r²SCAN predicts that Mg6S5 (C2/m, No. 12) has a heat of formation of -1.41 eV per atom. PBEsol0 gives ordered NaSn0.5Ge0.5Cl3 (R3, No. 146) (-1.5% axial strain along [1-100] at fixed cross-section) a calculated energy gap of 5.17 eV. r2SCAN+rVV10 gives Sn2CSi (R3m, No. 160) a volume of 19.2 Å³/atom. GGA-PBEsol predicts that NbTiSi (Fmmm, No. 69) has a resistivity ρ at 300 K of 30.8 μΩ-cm.